{"formula": "amorphous Ga-Zn-O with Ga:Zn = 2:1", "case": "O atom (bonded to 1 Ga and 2 Zn; to 1 Ga and 3 Zn without the defect; 3.46 Å from the defect) at interstitial H (charge -1; as H on metal; nearest metals Ga at 1.5 Å, Zn at 2.2 Å, Ga at 2.7 Å, Ga at 3.2 Å and Zn at 3.7 Å)", "xc": "r²SCAN", "remark": "such values missed their lab check; a learned potential made the glass; usually not the lowest form at this charge", "¹⁷O quadrupole coupling C_Q (eQV_zz/h) [MHz]": 4.28, "quadrupole asymmetry parameter η": 0.32}
{"formula": "short-circuited V(111)/ZrO₂(111)/V(111) capacitor with the film in the ferroelectric Pca2_1 phase", "case": "6-cation-plane slab, vanadium in the bcc structure strained in plane to fit the ferroelectric, abrupt interfaces, no domain walls, polarization taken relative to the cubic CaF2-type phase", "xc": "r2SCAN+rVV10", "remark": "not checked against measurements; an electrode reconstructed", "electric field in the film perpendicular to the interfaces (positive in the polarisation direction) [MV/cm]": 1.1}
{"formula": "amorphous mixed oxide of indium, gallium and zinc in the atomic proportions 3:1:1", "case": "In atom (bonded to 5 O; 3.42 Å from the defect) at an O vacancy with one H 2.1 Å away (charge -1; as H on metal; the missing O was bonded to 1 In and 3 Zn; the metals nearest to the vacant site are Zn at 1.6 Å, Zn at 1.9 Å, In at 2.0 Å, Zn at 2.7 Å and Zn at 3.3 Å)", "xc": "r²SCAN", "remark": "not checked against measurements; a learned potential made the glass; it may ionize in a larger cell; metals trap two of the electrons, and in HSE06 such forms are almost never as stable as charge +1; without the cell's charged background, about 0.2 eV higher per unit of positive charge; with the core hole its sign may differ", "initial-state indium 1s core-electron binding energy minus its mean value in the film without defects [eV]": 0.32, "defect-induced initial-state shift in the In 1s binding energy of the same atom [eV]": -0.05}
{"formula": "interstitial Co in a-SiCN:H with 21 at.% H", "case": "net charge 0, mean of per-cell minimum-energy sites", "xc": "r²SCAN", "remark": "the glass is a bond-switching model; the guest binds to a flaw of the glass in some cells", "Co Bader charge [e]": 0.24, "M_tot [μ_B]": 1}
{"formula": "amorphous In-Ga-O with In:Ga = 2:1", "case": "In atom (bonded to 6 O at 2.12 to 2.25 Å), no defects, quench #8", "xc": "HSE06 on r2SCAN geometries", "remark": "such values missed their lab check, which had only other elements; a learned potential made the glass", "QCC C_Q for In-115 [MHz]": -127}
{"formula": "amorphous In-Zn-O with In:Zn = 5:1", "case": "O atom (neighbours In at 2.08 Å (which has 5 O), In at 2.14 Å (6 O), In at 2.21 Å (6 O), In at 2.30 Å (6 O)), quenched, defect-free, sample ID 5, 1 eV broadening applied, energy calibrant: measured ZnO peak", "xc": "LAK with a full core hole on r2SCAN geometries", "remark": "not checked against measurements; a learned potential made the glass", "σ_peak (O K-edge absorption, 1st of 2 peaks) [Mb]": 1.14, "X-ray absorption cross-section σ at the 2nd of 2 O K-edge peaks [Mb]": 0.63}
{"formula": "β-Si3N4(0001) with 6.0 NH2 and 6.0 NH per nm²", "case": "reaction N-H* + AlBr3 → N-AlBr2* + HBr (first ligand exchange), 1.50 nm² cell", "xc": "HSE06-D3(BJ)//r2SCAN+rVV10 with a ωB97M-V cluster correction", "remark": "not checked against measurements", "initial-state adsorption energy ΔE_ads (negative if energetically favourable) [eV]": -2.50, "reaction energy from separated reactants to separated products [eV]": -0.76, "reaction energy from isolated reactants to adsorbed products (before desorption) [eV]": -1.15, "gaseous product desorption energy [eV]": 0.39}
{"formula": "a shorted capacitor of polar (Pca21) Hf0.5Zr0.5O2 (001) between Mo(110) electrodes", "case": "8 cation planes thick, ordered alloy, bcc Mo strained to fit the film, abrupt single-domain model, polarization counted from cubic fluorite, with 1/2 O added and 1/2 H added for each outermost cation at its top interface", "xc": "PBEsol on r2SCAN+rVV10 geometries", "remark": "not checked against measurements; such voltages were far off in lab checks, mostly with the wrong sign", "V_built-in (top-electrode minus bottom-electrode electron barrier, zero electric displacement) [V]": 0.09}
{"formula": "bare Ir(111)", "case": "surface Ir atom (bonded to 9 Ir, and to N and Ti of the adsorbate; 0.2 Å above the adsorbate-free surface's top heavy atom; one of 2 alike) beside the adsorbed product of the step Ti(NMe2)4 → Ti(NMe2)3* + NMe2*, coverage 0.98 per nm²", "xc": "RPBE ΔSCF on r2SCAN+rVV10 geometries", "remark": "its lab check passed, but had no case like this; the product may have lower forms", "Ir 4f7/2 BE (vs. E_F, one-point calibration to experiment) [eV]": 60.71, "Ir 4f7/2 BE shift from the substrate signal [eV]": -0.10}
{"formula": "short-circuited Pt(111)/wurtzite Al₀.₆₇Sc₀.₃₃N(0001)/Pt(111) capacitor", "case": "8 cation planes thick, ordered alloy with zigzag chains of the rarer cation, fcc Pt strained to fit the film, abrupt single-domain model, with W in place of the metal of the electrode's first plane at its top interface, polarized away from the top interface, at the interface that the polarization points toward", "xc": "r2SCAN+rVV10", "remark": "not checked against measurements", "distance between the film's outermost cation plane and the first electrode plane [Å]": 2.40, "buckling of the first electrode layer [Å]": 0.09, "Bader charge summed over the near half of the electrode, per interface area [e/nm²]": -6.05, "average atoms-in-molecules (AIM) charge q(N) of the film's outermost nitrogen [e]": -2.18, "z(outermost N) − z(outermost cations) in the film (z pointing outward) [Å]": -0.51}
{"formula": "the gas-phase ligand exchange HfH2F2 + SiH4 → HfH3F + SiH3F", "xc": "CCSD(T)//ωB97X-D3(BJ)", "remark": "not checked against measurements; the saddle lies below the separated products; its basis overbinds saddles with such heavy atoms, so the barrier is probably too low", "ΔH‡(298 K) relative to separated reactants on the singlet surface [kJ/mol]": 101.4}
{"formula": "glassy SnO₂", "case": "reaction Sn-O + H2O → Sn-OH + H-O of one molecule with one Sn-O bond, single typical site: bond length 2.04 Å, Sn under attack with 7 O neighbors, departing O with 3 Sn neighbors and angles to the bond of 109° and 133°", "xc": "r2SCAN+rVV10", "remark": "this method missed its lab check on reaction energies; a learned potential made the glass; other bonds change too; the search is unsure in glasses with a metal", "G(products) − G(reactants) at 25 °C with each gas at 1 bar [eV]": 1.56, "G(products) − G(reactants) at 400 °C with each gas at 1 bar [eV]": 2.23, "G(products) − G(reactants) at 900 °C with each gas at 1 bar [eV]": 3.08}